First-principles data

When Al2Ni3Mn in P-3m1 is calculated with r²SCAN, the optical dielectric constant (real part, 633 nm) is -2.4 and the ε″(633 nm) is 17.
When TaCrBiO6 in Cmm2 is calculated with r2SCAN+U, the electron effective mass m* is 0.92 m_e.
We ran HSE on C10H14N2O6S2 in P21/c and found that its calculated minimum direct band gap is 3.74 eV and its calculated band gap including spin-orbit coupling is 3.74 eV.
We ran r2SCAN+U on Cs2NpCl4F2 in I4/mmm and found that its calculated band-gap energy is 2.63 eV.
When Cu2Pd3Sr3 in Cmcm is calculated with r²SCAN, the spectral width of the indefinite-permittivity range is 0.00 eV and the mean ε2 over 800–2500 nm (interband only, no Drude term) is 26.
We ran r2SCAN+rVV10 on In2AgAsS2 in I-4m2 and found that its basal-plane hole effective mass is 0.57 m_e and its effective mass of holes in the c direction is 0.85 m_e.
When CsAgBi2O4 in C2/m is calculated with r2SCAN+rVV10, the mean Bader basin volume V_Bader of Cs is 32.7 Å^3, the mean Bader basin volume V_Bader of Ag is 28.3 Å^3, the mean Bader basin volume V_Bader of Bi is 24.1 Å^3 and the mean Bader basin volume V_Bader of O is 15.1 Å^3.
When K4CuNi3F12 in Im-3m is calculated with HSE, the largest magnitude of the magnetisation integrated over one Ni-centred atomic sphere is 1.75 μ_B and the largest magnitude of the magnetisation integrated over one Cu-centred atomic sphere is 0.83 μ_B.
When Rh2NiLaB in P4/mmm is calculated with r²SCAN, the elastic shear modulus is 55.0 GPa, the E-modulus is 149 GPa, the Poisson's ratio is 0.35, the ρ is 9.28 g/cc, the hydrostatic bulk modulus is 166 GPa and the universal anisotropy index A^U is 0.64.
When Ba5YS6 in C2/m is calculated with r2SCAN+rVV10, the mean Bader basin volume V_Bader of Ba is 27.6 Å^3, the mean Bader basin volume V_Bader of Y is 15.8 Å^3 and the mean Bader basin volume V_Bader of S is 34.4 Å^3.
We ran r²SCAN on Hf15BaO31 in P1 and found that its ΔEf is -3.69 eV atom⁻¹.
We ran r²SCAN on Zr5CoBi3 in P63/mcm and found that its ΔEf is -0.45 eV atom⁻¹.